Computed values

Within a mean-field microkinetic model on optB88-vdW//rev-vdW-DF2 (worse than guessing on published processes), thermal ALD of Ru on Ru(0001) from Ru(C6H6)(tmm), then O2, then NH3 (doses: 10 Pa for 2 s then 100 Pa for 10 s then 100 Pa for 10 s, with 5 s purges, tmm: trimethylenemethane) (remark: this model missed its lab check; the model has no sink for the precursor's carbon, so any that stays limits growth) is found to have a lowest temperature of the ALD window (scanned from 50 to 400 °C) of 325 °C.